Relaxed structures from a DFT study of the reaction N-H* + ScCp3 → N-Sc(C5H5)2* + CpH (first ligand exchange) on β-Si3N4(0001) with 6.0 NH2 and 6.0 NH per nm²

They can include metastable forms, forms that only their symmetry keeps from distorting, and reference structures, such as a clean host or a free molecule. Many lattices were held, and may come from another functional. Learned potentials proposed many of the starting structures, and made any amorphous part.

A free molecule (15 C, 15 H and 1 Sc atoms), relaxed in r2SCAN+rVV10:
31
pbc="F F F"
Sc -0.002 0 0.001
C 0.583 0.485 2.409
C 1.108 1.592 1.695
C 0.025 2.354 1.219
C -1.166 1.691 1.568
C -0.821 0.545 2.329
H 1.165 -0.264 2.926
H 2.157 1.834 1.58
H 0.096 3.255 0.629
H -2.171 2.02 1.337
H -1.52 -0.149 2.772
C 1.005 -2.273 0.687
C 0.669 -2.332 -0.69
C -0.734 -2.282 -0.795
C -1.267 -2.19 0.516
C -0.192 -2.23 1.424
H 2.006 -2.302 1.098
H 1.371 -2.412 -1.507
H -1.312 -2.317 -1.706
H -2.317 -2.145 0.772
H -0.27 -2.169 2.499
C 0.863 1.769 -1.58
C 1.294 0.552 -2.167
C 0.157 -0.124 -2.649
C -0.981 0.628 -2.302
C -0.542 1.815 -1.663
H 1.507 2.526 -1.157
H 2.321 0.225 -2.268
H 0.155 -1.086 -3.138
H -2.008 0.37 -2.524
H -1.18 2.614 -1.315

A slab (15 C, 60 H, 69 N, 1 Sc and 45 Si atoms), relaxed in r2SCAN+rVV10 with the first 60 atoms held:
190
Lattice="13.1581 0 0 -6.5791 11.3953 0 0 0 27.5" pbc="T T F"
H 10.907 0.976 6
H 6.859 1.361 6
H 1.971 1.461 6
H 4.328 4.775 6
H 0.28 5.159 6
H 8.55 5.26 6
H -2.251 8.573 6
H 6.859 8.958 6
H 1.971 9.058 6
H 4.546 1.866 6.36
H -0.657 2.727 6.36
H 9.268 3.005 6.359
H -2.033 5.664 6.36
H 5.922 6.525 6.36
H 2.69 6.803 6.359
H 4.546 9.463 6.36
H -0.657 10.323 6.36
H -3.89 10.602 6.359
N 8.772 0 7.197
Si 10.487 0.212 7.197
Si 7.731 1.378 7.197
Si 1.52 2.207 7.197
N -0.203 2.392 7.197
N 4.609 2.426 7.197
N 8.752 2.779 7.197
N 2.193 3.798 7.197
Si 3.908 4.011 7.197
Si 1.152 5.177 7.197
Si 8.099 6.006 7.197
N -1.97 6.225 7.197
N 6.376 6.19 7.197
N 2.173 6.577 7.197
N -4.386 7.597 7.197
Si -2.672 7.809 7.197
Si 7.731 8.975 7.197
Si 1.52 9.804 7.197
N -0.203 9.989 7.197
N 4.609 10.023 7.197
N -4.406 10.375 7.197
N 4.386 0 8.649
N 10.985 1.02 8.649
N 1.97 1.372 8.649
N 6.782 1.406 8.649
Si 5.059 1.591 8.649
Si -1.152 2.42 8.649
Si 9.251 3.586 8.649
N -2.193 3.798 8.649
N 4.406 4.818 8.649
N 0.203 5.205 8.649
N 8.549 5.171 8.649
Si -1.52 5.39 8.649
Si 5.427 6.218 8.649
Si 2.672 7.384 8.649
N 4.386 7.597 8.649
N -2.173 8.617 8.649
N 1.97 8.969 8.649
N 6.782 9.003 8.649
Si 5.059 9.188 8.649
Si -1.152 10.017 8.649
Si -3.908 11.183 8.649
Si 10.491 0.204 10.101
Si 7.741 1.392 10.098
Si 1.505 2.208 10.099
N -0.218 2.39 10.091
N 4.615 2.412 10.088
N 8.761 2.793 10.093
N 2.19 3.8 10.128
Si 3.91 3.996 10.097
Si 1.157 5.192 10.099
Si 8.088 6.008 10.101
N -1.965 6.214 10.092
N 6.361 6.191 10.096
N 2.176 6.597 10.099
N -4.386 7.599 10.129
Si -2.665 7.8 10.103
Si 7.733 8.985 10.109
Si 1.509 9.803 10.108
N -0.216 9.982 10.1
N 4.607 10.005 10.103
N -4.399 10.385 10.092
N 2.192 11.394 10.129
N 10.971 1.019 11.548
N 1.959 1.372 11.546
N 6.797 1.427 11.548
Si 5.077 1.578 11.541
Si -1.165 2.409 11.55
N 4.407 4.797 11.55
N 0.211 5.227 11.546
Si -3.902 11.198 11.546
Si 9.251 3.606 11.552
N -2.189 3.804 11.643
N 8.528 5.175 11.554
Si -1.508 5.39 11.552
Si 5.411 6.202 11.551
Si 2.66 7.399 11.566
N 4.379 7.586 11.646
N -2.159 8.595 11.56
N 1.955 8.982 11.58
N 6.795 9.009 11.572
Si 5.07 9.178 11.564
Si -1.153 9.997 11.566
N -2.182 11.386 11.64
N -0.154 2.41 12.924
N 4.532 2.431 12.909
N 8.771 2.735 12.936
N -2.028 6.248 12.939
N 6.418 6.211 12.935
N 4.555 10.043 12.948
N -4.389 10.336 12.933
Si 10.493 0.229 13.021
Si 7.725 1.388 13.011
Si 1.538 2.201 13.007
Si 3.89 4.005 13
Si 1.128 5.14 13.009
Si 8.114 6.005 13.019
N 2.163 6.516 12.959
Si -2.689 7.823 13.021
Si 7.749 8.975 13.033
Si 1.54 9.84 13.04
N -0.155 10.014 12.969
N 8.782 0.024 13.173
N 2.189 3.794 13.161
N 8.766 7.591 13.151
H 4.092 1.802 13.583
H 9.534 2.682 13.612
H -0.467 3.121 13.592
H -2.487 5.614 13.597
H 2.954 6.396 13.596
H -3.627 10.277 13.61
H -0.494 10.716 13.632
H 5.989 6.719 13.703
H 5.135 9.746 13.741
H 5.947 2.079 14.326
N 10.985 1.104 14.415
N 2.115 1.39 14.418
N 6.669 1.369 14.369
N 4.343 4.873 14.415
N 0.083 4.991 14.365
N 8.673 5.187 14.429
H 1.742 7.999 14.371
N -2.275 8.735 14.425
H 11.952 1.387 14.485
H -0.658 5.67 14.455
N 2.005 8.978 14.528
H 3.029 8.956 14.469
N 6.845 9.133 14.48
H 1.864 0.422 14.558
H 8.379 4.23 14.57
H 5.327 5.015 14.598
H -1.307 8.97 14.59
H 6.807 10.027 14.948
H 4.354 7.315 15.04
H 6.621 8.389 15.13
H 10.585 0.864 15.31
H 7.107 1.369 15.279
H 2.058 1.924 15.275
H 3.863 4.597 15.262
H 0.527 4.819 15.258
H 8.62 5.725 15.285
H -2.755 8.465 15.274
H 8.717 0.357 15.583
H -0.224 7.253 15.744
H 2.231 6.141 15.976
C 4.638 7.624 16.039
H 4.29 9.821 16.044
H -0.285 11.077 16.52
C 8.492 0.092 16.606
C 0.388 7.223 16.636
C 4.398 8.905 16.624
C 1.668 6.628 16.759
H 5.545 5.78 16.869
C 5.284 6.827 16.982
Sc 2.017 9.064 16.979
C 0.636 11.089 17.089
H 10.482 0.147 17.601
C 2.841 11.343 17.653
C 0.057 7.805 17.875
C 4.948 8.866 17.948
C 2.127 6.852 18.076
H -0.858 8.337 18.096
C 5.472 7.595 18.16
C 0.79 10.721 18.441
H 3.098 6.572 18.459
H 4.981 9.691 18.648
C 1.133 7.58 18.766
C 2.152 10.846 18.783
H 5.924 7.24 19.079
H 0.006 10.374 19.098
H 2.591 10.613 19.744
H 1.191 7.917 19.792

A slab (15 C, 60 H, 69 N, 1 Sc and 45 Si atoms), relaxed in r2SCAN+rVV10 with the first 60 atoms held:
190
Lattice="13.1581 0 0 -6.5791 11.3953 0 0 0 27.5" pbc="T T F"
H 10.907 0.976 6
H 6.859 1.361 6
H 1.971 1.461 6
H 4.328 4.775 6
H 0.28 5.159 6
H 8.55 5.26 6
H -2.251 8.573 6
H 6.859 8.958 6
H 1.971 9.058 6
H 4.546 1.866 6.36
H -0.657 2.727 6.36
H 9.268 3.005 6.359
H -2.033 5.664 6.36
H 5.922 6.525 6.36
H 2.69 6.803 6.359
H 4.546 9.463 6.36
H -0.657 10.323 6.36
H -3.89 10.602 6.359
N 8.772 0 7.197
Si 10.487 0.212 7.197
Si 7.731 1.378 7.197
Si 1.52 2.207 7.197
N -0.203 2.392 7.197
N 4.609 2.426 7.197
N 8.752 2.779 7.197
N 2.193 3.798 7.197
Si 3.908 4.011 7.197
Si 1.152 5.177 7.197
Si 8.099 6.006 7.197
N -1.97 6.225 7.197
N 6.376 6.19 7.197
N 2.173 6.577 7.197
N -4.386 7.597 7.197
Si -2.672 7.809 7.197
Si 7.731 8.975 7.197
Si 1.52 9.804 7.197
N -0.203 9.989 7.197
N 4.609 10.023 7.197
N -4.406 10.375 7.197
N 4.386 0 8.649
N 10.985 1.02 8.649
N 1.97 1.372 8.649
N 6.782 1.406 8.649
Si 5.059 1.591 8.649
Si -1.152 2.42 8.649
Si 9.251 3.586 8.649
N -2.193 3.798 8.649
N 4.406 4.818 8.649
N 0.203 5.205 8.649
N 8.549 5.171 8.649
Si -1.52 5.39 8.649
Si 5.427 6.218 8.649
Si 2.672 7.384 8.649
N 4.386 7.597 8.649
N -2.173 8.617 8.649
N 1.97 8.969 8.649
N 6.782 9.003 8.649
Si 5.059 9.188 8.649
Si -1.152 10.017 8.649
Si -3.908 11.183 8.649
Si 10.492 0.198 10.1
Si 7.739 1.387 10.101
Si 1.507 2.209 10.099
N -0.217 2.39 10.088
N 4.617 2.414 10.091
N 8.758 2.791 10.091
N 2.193 3.801 10.132
Si 3.915 3.998 10.101
Si 1.16 5.193 10.097
Si 8.084 6.007 10.102
N -1.966 6.212 10.09
N 6.359 6.194 10.095
N 2.18 6.596 10.098
N -4.387 7.598 10.137
Si -2.664 7.799 10.103
Si 7.735 8.987 10.102
Si 1.508 9.798 10.122
N -0.217 9.985 10.096
N 4.613 10.005 10.096
N -4.4 10.386 10.092
N 2.193 11.392 10.138
N 10.998 0.994 11.549
N 1.959 1.371 11.547
Si 5.074 1.582 11.548
Si -1.161 2.404 11.546
N 0.211 5.221 11.542
Si -1.509 5.382 11.548
Si -3.906 11.195 11.548
N 6.793 1.423 11.554
Si 9.246 3.599 11.552
N 10.965 3.794 11.638
N 4.417 4.798 11.557
N 8.525 5.172 11.557
Si 5.414 6.209 11.556
Si 2.654 7.405 11.566
N -2.163 8.599 11.559
N 1.94 8.976 11.597
N 6.788 9.021 11.557
Si 5.065 9.183 11.56
Si -1.155 10.005 11.561
N -2.191 11.392 11.637
N 4.378 7.594 11.657
N -0.141 2.43 12.913
N 4.545 2.438 12.926
N 8.764 2.718 12.931
N -2.039 6.242 12.927
N 6.421 6.232 12.939
N 2.175 6.498 12.942
N -0.162 10.04 12.948
N 4.543 10.046 12.944
N -4.395 10.32 12.932
Si 10.474 0.236 13.018
Si 7.72 1.365 13.017
Si 1.546 2.201 13.008
Si 3.901 4.016 13.014
Si 1.135 5.135 13
Si 8.117 6.009 13.019
Si -2.683 7.823 13.018
Si 7.726 8.965 13.012
Si 1.529 9.797 13.105
N 8.773 0.007 13.201
N 2.2 3.791 13.18
N -4.389 7.6 13.19
H 4.111 1.804 13.6
H 9.541 2.654 13.591
H -0.458 3.147 13.571
H -2.495 5.607 13.586
H 2.961 6.42 13.591
H 6.086 6.928 13.607
H 4.133 9.414 13.631
H -3.635 10.271 13.612
H -0.522 10.702 13.636
N 0.071 5.004 14.347
H 1.724 7.96 14.318
N 10.98 1.18 14.36
N 2.1 1.369 14.418
N 6.693 1.351 14.41
H 11.952 1.454 14.398
H 5.994 2.085 14.422
N 4.366 4.907 14.422
N 8.685 5.166 14.414
H -0.648 5.709 14.431
N -2.227 8.713 14.429
N 6.718 8.928 14.423
H 1.787 0.417 14.55
H 8.404 4.201 14.529
H 5.351 5.13 14.5
H -1.243 8.92 14.547
H 6.06 9.695 14.504
N 1.92 8.941 14.556
H 0.492 4.784 15.238
H 10.572 1.051 15.27
H 7.175 1.306 15.298
H 2.03 1.906 15.273
H 4.011 4.532 15.293
H 8.658 5.676 15.286
H -2.647 8.38 15.287
H 7.247 8.809 15.278
H 8.819 0.254 15.47
H 2.28 5.994 15.558
H 6.675 6.596 15.959
H -0.188 6.842 16.254
C 1.992 6.435 16.498
H 4.54 10.802 16.545
C 2.37 11.308 16.486
Sc 2.094 8.893 16.61
C 0.703 6.887 16.865
C 6.545 6.661 17.031
C 3.573 10.805 17.034
H 0.291 11.333 17.29
H 5.463 8.501 17.37
C 1.339 11.091 17.429
H 3.934 6.49 17.59
C 2.876 6.721 17.566
H 6.623 4.591 17.682
H 7.182 8.634 17.663
C 6.328 7.947 17.764
C 6.505 5.643 17.915
C 0.792 7.444 18.165
C 3.286 10.294 18.324
C 2.129 7.324 18.6
C 1.909 10.478 18.568
H -0.026 7.873 18.728
H 3.995 9.838 19.001
C 6.142 7.516 19.184
C 6.255 6.174 19.252
H 2.523 7.661 19.549
H 1.378 10.177 19.46
H 5.971 8.196 20.009
H 6.172 5.572 20.149

A slab (15 C, 60 H, 69 N, 1 Sc and 45 Si atoms), relaxed in r2SCAN+rVV10 with the first 60 atoms held:
190
Lattice="13.1581 0 0 -6.5791 11.3953 0 0 0 27.5" pbc="T T F"
H 10.907 0.976 6
H 6.859 1.361 6
H 1.971 1.461 6
H 4.328 4.775 6
H 0.28 5.159 6
H 8.55 5.26 6
H -2.251 8.573 6
H 6.859 8.958 6
H 1.971 9.058 6
H 4.546 1.866 6.36
H -0.657 2.727 6.36
H 9.268 3.005 6.359
H -2.033 5.664 6.36
H 5.922 6.525 6.36
H 2.69 6.803 6.359
H 4.546 9.463 6.36
H -0.657 10.323 6.36
H -3.89 10.602 6.359
N 8.772 0 7.197
Si 10.487 0.212 7.197
Si 7.731 1.378 7.197
Si 1.52 2.207 7.197
N -0.203 2.392 7.197
N 4.609 2.426 7.197
N 8.752 2.779 7.197
N 2.193 3.798 7.197
Si 3.908 4.011 7.197
Si 1.152 5.177 7.197
Si 8.099 6.006 7.197
N -1.97 6.225 7.197
N 6.376 6.19 7.197
N 2.173 6.577 7.197
N -4.386 7.597 7.197
Si -2.672 7.809 7.197
Si 7.731 8.975 7.197
Si 1.52 9.804 7.197
N -0.203 9.989 7.197
N 4.609 10.023 7.197
N -4.406 10.375 7.197
N 4.386 0 8.649
N 10.985 1.02 8.649
N 1.97 1.372 8.649
N 6.782 1.406 8.649
Si 5.059 1.591 8.649
Si -1.152 2.42 8.649
Si 9.251 3.586 8.649
N -2.193 3.798 8.649
N 4.406 4.818 8.649
N 0.203 5.205 8.649
N 8.549 5.171 8.649
Si -1.52 5.39 8.649
Si 5.427 6.218 8.649
Si 2.672 7.384 8.649
N 4.386 7.597 8.649
N -2.173 8.617 8.649
N 1.97 8.969 8.649
N 6.782 9.003 8.649
Si 5.059 9.188 8.649
Si -1.152 10.017 8.649
Si -3.908 11.183 8.649
Si 10.488 0.204 10.101
Si 7.739 1.39 10.099
Si 1.505 2.207 10.1
N -0.219 2.388 10.092
N 4.616 2.413 10.091
N 8.76 2.791 10.092
N 2.191 3.799 10.127
Si 3.911 3.996 10.098
Si 1.158 5.191 10.098
Si 8.086 6.007 10.101
N -1.964 6.213 10.093
N 6.36 6.191 10.095
N 2.179 6.595 10.099
N -4.383 7.596 10.13
Si -2.663 7.799 10.102
Si 7.739 8.983 10.101
Si 1.508 9.801 10.109
N -0.217 9.983 10.1
N 4.611 10.008 10.1
N -4.397 10.385 10.092
N 2.19 11.392 10.129
N 10.968 1.016 11.549
N 1.96 1.371 11.547
N 6.796 1.423 11.55
Si 5.077 1.584 11.549
N 0.21 5.22 11.544
Si -3.903 11.196 11.549
Si -1.165 2.405 11.552
Si 9.249 3.6 11.552
N -2.191 3.8 11.646
N 4.405 4.802 11.551
N 8.527 5.17 11.553
Si -1.508 5.388 11.554
Si 5.412 6.204 11.553
Si 2.659 7.398 11.568
N -2.164 8.599 11.559
N 1.953 8.977 11.576
N 6.797 8.998 11.555
Si 5.076 9.18 11.554
Si -1.153 10 11.567
N -2.184 11.389 11.648
N 4.381 7.592 11.659
N -0.157 2.398 12.929
N 4.542 2.446 12.92
N 8.758 2.73 12.935
N 6.417 6.206 12.939
N -2.023 6.253 12.938
N 4.588 10.074 12.925
N -4.404 10.327 12.929
Si 10.485 0.24 13.026
Si 7.719 1.376 13.017
Si 1.537 2.195 13.011
Si 3.888 4.017 13.005
Si 1.125 5.136 13.009
Si 8.114 5.997 13.018
N 2.16 6.508 12.953
Si -2.689 7.826 13.019
Si 7.741 8.96 13.01
Si 1.543 9.822 13.048
N -0.154 10.009 12.967
N 8.779 0.015 13.178
N 2.188 3.789 13.166
N 8.766 7.585 13.165
H 4.11 1.813 13.596
H 9.512 2.697 13.621
H -0.473 3.108 13.596
H -2.464 5.616 13.605
H 2.94 6.403 13.607
H 6.041 6.835 13.645
H -3.648 10.269 13.616
H -0.481 10.724 13.623
H 4.87 9.598 13.775
N 10.954 1.1 14.434
N 6.672 1.336 14.377
N 2.113 1.377 14.418
H 5.969 2.063 14.403
N 4.324 4.913 14.421
N 0.079 4.982 14.365
N 8.677 5.176 14.426
H 1.784 7.984 14.389
N -2.282 8.754 14.416
N 6.77 8.973 14.442
H -0.627 5.689 14.502
H -1.314 9.023 14.533
N 2.004 8.972 14.525
H 1.835 0.417 14.564
H 11.91 1.398 14.557
H 8.366 4.228 14.585
H 5.31 5.075 14.582
H 3.021 8.999 14.565
H 6.499 9.875 14.811
H 0.526 4.761 15.244
H 7.089 8.396 15.209
H 10.449 0.977 15.298
H 7.092 1.2 15.286
H 2.069 1.913 15.274
H 3.879 4.575 15.265
H 8.675 5.717 15.28
H 4.368 7.543 15.301
H -2.677 8.412 15.283
H -0.151 7.515 15.491
H 8.688 0.077 15.585
H 4.709 10.098 16.164
H 1.913 5.997 16.29
C 4.36 7.888 16.328
H -0.287 10.653 16.435
C 0.18 7.384 16.51
C 1.835 11.32 16.619
C 4.541 9.224 16.782
C 1.265 6.575 16.934
C 0.572 10.842 17.064
Sc 2.102 8.903 17.316
H 4.017 6 17.432
C 4.212 7.063 17.45
C -0.382 7.99 17.642
H -1.202 8.694 17.641
C 9.249 0.061 17.735
H 10.283 0.375 17.718
C 4.492 9.202 18.192
C 1.367 6.695 18.335
C 0.652 10.672 18.459
C 4.254 7.873 18.602
C 0.369 7.594 18.77
H 4.63 10.042 18.854
C 1.959 11.012 18.871
H 2.079 6.193 18.972
H -0.139 10.33 19.109
H 4.164 7.537 19.627
H 0.192 7.893 19.795
H 2.332 10.977 19.887

A slab (15 C, 60 H, 69 N, 1 Sc and 45 Si atoms), relaxed in r2SCAN+rVV10 with the first 60 atoms held:
190
Lattice="13.1581 0 0 -6.5791 11.3953 0 0 0 27.5" pbc="T T F"
H 10.907 0.976 6
H 6.859 1.361 6
H 1.971 1.461 6
H 4.328 4.775 6
H 0.28 5.159 6
H 8.55 5.26 6
H -2.251 8.573 6
H 6.859 8.958 6
H 1.971 9.058 6
H 4.546 1.866 6.36
H -0.657 2.727 6.36
H 9.268 3.005 6.359
H -2.033 5.664 6.36
H 5.922 6.525 6.36
H 2.69 6.803 6.359
H 4.546 9.463 6.36
H -0.657 10.323 6.36
H -3.89 10.602 6.359
N 8.772 0 7.197
Si 10.487 0.212 7.197
Si 7.731 1.378 7.197
Si 1.52 2.207 7.197
N -0.203 2.392 7.197
N 4.609 2.426 7.197
N 8.752 2.779 7.197
N 2.193 3.798 7.197
Si 3.908 4.011 7.197
Si 1.152 5.177 7.197
Si 8.099 6.006 7.197
N -1.97 6.225 7.197
N 6.376 6.19 7.197
N 2.173 6.577 7.197
N -4.386 7.597 7.197
Si -2.672 7.809 7.197
Si 7.731 8.975 7.197
Si 1.52 9.804 7.197
N -0.203 9.989 7.197
N 4.609 10.023 7.197
N -4.406 10.375 7.197
N 4.386 0 8.649
N 10.985 1.02 8.649
N 1.97 1.372 8.649
N 6.782 1.406 8.649
Si 5.059 1.591 8.649
Si -1.152 2.42 8.649
Si 9.251 3.586 8.649
N -2.193 3.798 8.649
N 4.406 4.818 8.649
N 0.203 5.205 8.649
N 8.549 5.171 8.649
Si -1.52 5.39 8.649
Si 5.427 6.218 8.649
Si 2.672 7.384 8.649
N 4.386 7.597 8.649
N -2.173 8.617 8.649
N 1.97 8.969 8.649
N 6.782 9.003 8.649
Si 5.059 9.188 8.649
Si -1.152 10.017 8.649
Si -3.908 11.183 8.649
Si 10.491 0.204 10.101
Si 7.741 1.392 10.098
Si 1.505 2.208 10.099
N -0.219 2.39 10.091
N 4.615 2.412 10.088
N 8.76 2.794 10.093
N 2.19 3.8 10.127
Si 3.911 3.996 10.097
Si 1.157 5.192 10.099
Si 8.088 6.008 10.101
N -1.965 6.213 10.092
N 6.361 6.191 10.096
N 2.176 6.597 10.099
N -4.386 7.599 10.127
Si -2.665 7.799 10.102
Si 7.733 8.985 10.109
Si 1.51 9.803 10.107
N -0.215 9.981 10.1
N 4.607 10.005 10.102
N -4.399 10.385 10.092
N 2.192 11.394 10.129
N 10.97 1.019 11.547
N 1.959 1.372 11.546
N 6.797 1.426 11.548
Si 5.077 1.577 11.54
Si -1.166 2.409 11.549
N 0.211 5.227 11.546
Si -3.901 11.198 11.545
Si 9.25 3.606 11.553
N -2.19 3.804 11.641
N 4.408 4.797 11.55
N 8.527 5.175 11.555
Si -1.508 5.39 11.553
Si 5.411 6.202 11.551
Si 2.661 7.399 11.565
N 4.38 7.586 11.645
N -2.159 8.594 11.56
N 1.957 8.981 11.579
N 6.795 9.009 11.571
Si 5.07 9.178 11.563
Si -1.152 9.995 11.567
N -2.181 11.385 11.639
N -0.154 2.411 12.923
N 4.532 2.43 12.909
N 8.768 2.736 12.937
N -2.029 6.248 12.939
N 6.417 6.213 12.935
N 4.555 10.043 12.947
N -4.389 10.337 12.932
Si 10.493 0.23 13.02
Si 7.724 1.386 13.011
Si 1.538 2.2 13.008
Si 3.891 4.003 13
Si 1.129 5.14 13.009
Si 8.113 6.006 13.02
N 2.165 6.515 12.957
Si -2.69 7.823 13.021
Si 7.748 8.976 13.032
Si 1.542 9.838 13.04
N -0.153 10.01 12.97
N 8.782 0.023 13.173
N 2.19 3.793 13.16
N 8.765 7.592 13.151
H 4.091 1.8 13.582
H 9.527 2.687 13.617
H -0.468 3.119 13.593
H -2.485 5.615 13.6
H 2.957 6.396 13.594
H -3.625 10.275 13.608
H -0.491 10.713 13.633
H 5.989 6.72 13.703
H 5.133 9.746 13.74
H 5.944 2.07 14.331
N 10.984 1.105 14.414
N 2.115 1.388 14.417
N 6.669 1.362 14.37
N 4.347 4.868 14.416
N 0.084 4.995 14.366
N 8.667 5.192 14.434
H 1.749 7.995 14.368
N -2.278 8.736 14.425
H 11.952 1.388 14.481
H -0.654 5.678 14.455
N 2.015 8.973 14.526
H 3.038 8.95 14.461
N 6.844 9.134 14.478
H 1.868 0.42 14.558
H 8.369 4.236 14.578
H 5.331 5.01 14.596
H -1.311 8.973 14.594
H 6.803 10.03 14.942
H 4.372 7.289 15.048
H 6.622 8.392 15.13
H 10.589 0.861 15.309
H 7.106 1.358 15.281
H 2.07 1.92 15.276
H 3.869 4.593 15.264
H 0.526 4.822 15.259
H 8.605 5.732 15.287
H -2.764 8.473 15.273
H 8.718 0.338 15.568
H -0.221 7.257 15.769
H 2.233 6.134 15.972
C 4.659 7.596 16.046
H 4.314 9.794 16.054
H -0.27 11.064 16.547
C 8.508 0.077 16.595
C 4.42 8.877 16.632
C 0.4 7.219 16.654
C 1.679 6.62 16.763
H 5.569 5.753 16.872
C 5.306 6.799 16.988
Sc 2.039 9.053 16.982
C 0.66 11.079 17.101
H 10.513 0.137 17.561
C 2.873 11.333 17.629
C 0.084 7.8 17.899
C 4.973 8.838 17.956
C 2.154 6.84 18.075
H -0.826 8.335 18.132
C 5.498 7.567 18.166
H 3.129 6.555 18.446
C 0.835 10.717 18.452
H 5.01 9.663 18.656
C 1.17 7.57 18.776
C 2.202 10.843 18.772
H 5.952 7.212 19.084
H 0.062 10.373 19.124
H 2.656 10.617 19.727
H 1.241 7.901 19.804

A slab (15 C, 60 H, 69 N, 1 Sc and 45 Si atoms), relaxed in r2SCAN+rVV10 with the first 60 atoms held:
190
Lattice="13.1581 0 0 -6.5791 11.3953 0 0 0 27.5" pbc="T T F"
H 10.907 0.976 6
H 6.859 1.361 6
H 1.971 1.461 6
H 4.328 4.775 6
H 0.28 5.159 6
H 8.55 5.26 6
H -2.251 8.573 6
H 6.859 8.958 6
H 1.971 9.058 6
H 4.546 1.866 6.36
H -0.657 2.727 6.36
H 9.268 3.005 6.359
H -2.033 5.664 6.36
H 5.922 6.525 6.36
H 2.69 6.803 6.359
H 4.546 9.463 6.36
H -0.657 10.323 6.36
H -3.89 10.602 6.359
N 8.772 0 7.197
Si 10.487 0.212 7.197
Si 7.731 1.378 7.197
Si 1.52 2.207 7.197
N -0.203 2.392 7.197
N 4.609 2.426 7.197
N 8.752 2.779 7.197
N 2.193 3.798 7.197
Si 3.908 4.011 7.197
Si 1.152 5.177 7.197
Si 8.099 6.006 7.197
N -1.97 6.225 7.197
N 6.376 6.19 7.197
N 2.173 6.577 7.197
N -4.386 7.597 7.197
Si -2.672 7.809 7.197
Si 7.731 8.975 7.197
Si 1.52 9.804 7.197
N -0.203 9.989 7.197
N 4.609 10.023 7.197
N -4.406 10.375 7.197
N 4.386 0 8.649
N 10.985 1.02 8.649
N 1.97 1.372 8.649
N 6.782 1.406 8.649
Si 5.059 1.591 8.649
Si -1.152 2.42 8.649
Si 9.251 3.586 8.649
N -2.193 3.798 8.649
N 4.406 4.818 8.649
N 0.203 5.205 8.649
N 8.549 5.171 8.649
Si -1.52 5.39 8.649
Si 5.427 6.218 8.649
Si 2.672 7.384 8.649
N 4.386 7.597 8.649
N -2.173 8.617 8.649
N 1.97 8.969 8.649
N 6.782 9.003 8.649
Si 5.059 9.188 8.649
Si -1.152 10.017 8.649
Si -3.908 11.183 8.649
Si 10.488 0.204 10.101
Si 7.739 1.39 10.099
Si 1.505 2.207 10.1
N -0.22 2.388 10.092
N 4.616 2.413 10.091
N 8.76 2.791 10.092
N 2.191 3.799 10.127
Si 3.911 3.997 10.099
Si 1.158 5.191 10.099
Si 8.086 6.007 10.101
N -1.964 6.213 10.093
N 6.36 6.191 10.095
N 2.179 6.595 10.1
N -4.383 7.596 10.128
Si -2.663 7.799 10.102
Si 7.739 8.983 10.101
Si 1.508 9.802 10.109
N -0.217 9.983 10.099
N 4.611 10.009 10.1
N -4.397 10.385 10.092
N 2.191 11.393 10.129
N 10.968 1.016 11.55
N 1.959 1.372 11.547
N 6.796 1.423 11.55
Si 5.076 1.584 11.549
N 0.211 5.22 11.545
Si -3.904 11.197 11.549
Si -1.166 2.406 11.552
Si 9.249 3.601 11.553
N -2.191 3.801 11.646
N 4.405 4.802 11.552
N 8.527 5.171 11.553
Si -1.507 5.388 11.554
Si 5.412 6.204 11.552
Si 2.659 7.399 11.569
N -2.164 8.599 11.558
N 1.953 8.978 11.576
N 6.796 8.998 11.555
Si 5.075 9.18 11.554
Si -1.153 10 11.567
N -2.184 11.39 11.647
N 4.381 7.591 11.658
N -0.157 2.4 12.929
N 4.542 2.447 12.92
N 8.758 2.731 12.935
N 6.417 6.206 12.938
N -2.023 6.254 12.938
N 4.586 10.073 12.925
N -4.405 10.327 12.929
Si 10.485 0.239 13.026
Si 7.719 1.376 13.017
Si 1.537 2.197 13.012
Si 3.889 4.018 13.007
Si 1.126 5.137 13.01
Si 8.114 5.998 13.017
N 2.161 6.51 12.954
Si -2.689 7.826 13.018
Si 7.74 8.96 13.01
Si 1.542 9.823 13.049
N -0.154 10.01 12.967
N 8.779 0.015 13.179
N 2.188 3.79 13.168
N 8.765 7.586 13.164
H 4.11 1.813 13.596
H 9.511 2.698 13.622
H -0.474 3.109 13.597
H -2.465 5.617 13.605
H 2.942 6.407 13.608
H 6.038 6.831 13.645
H -3.648 10.269 13.614
H -0.482 10.724 13.623
H 4.875 9.6 13.775
N 10.957 1.101 14.432
N 6.671 1.338 14.376
N 2.112 1.375 14.418
H 5.967 2.064 14.395
N 4.327 4.914 14.423
N 0.081 4.985 14.367
N 8.675 5.179 14.427
H 1.784 7.988 14.399
N -2.285 8.756 14.415
N 6.769 8.975 14.443
H 11.916 1.392 14.547
H -0.628 5.691 14.501
H -1.317 9.024 14.535
N 2 8.978 14.529
H 1.835 0.414 14.558
H 8.361 4.232 14.59
H 5.314 5.069 14.585
H 3.016 9.01 14.58
H 6.506 9.878 14.816
H 0.525 4.764 15.247
H 7.085 8.393 15.208
H 10.47 0.95 15.302
H 7.092 1.213 15.287
H 2.068 1.906 15.277
H 3.88 4.575 15.266
H 8.678 5.723 15.279
H 4.372 7.556 15.347
H -2.683 8.415 15.281
H -0.16 7.519 15.489
H 8.674 0.091 15.607
H 4.708 10.116 16.192
H 1.894 6.001 16.317
C 4.349 7.91 16.37
H -0.31 10.667 16.438
C 0.161 7.393 16.512
C 1.811 11.334 16.639
C 4.527 9.249 16.815
C 1.242 6.585 16.951
C 0.545 10.855 17.074
Sc 2.078 8.917 17.341
H 3.988 6.032 17.487
C 4.183 7.096 17.498
C -0.415 8.002 17.636
H -1.235 8.706 17.624
C 9.213 0.083 17.763
H 10.245 0.406 17.756
C 4.462 9.24 18.224
C 1.328 6.71 18.353
C 0.611 10.692 18.47
C 4.212 7.917 18.644
C 0.324 7.61 18.774
H 4.6 10.086 18.879
C 1.913 11.038 18.894
H 2.031 6.207 19
H -0.188 10.356 19.114
H 4.109 7.59 19.671
H 0.134 7.91 19.796
H 2.277 11.011 19.913
